orthorhombic C (Cmcm) was studied in DFT-PBEsol, where its total energy with respect to the C2/m structure equals 76.51 meV atom⁻¹.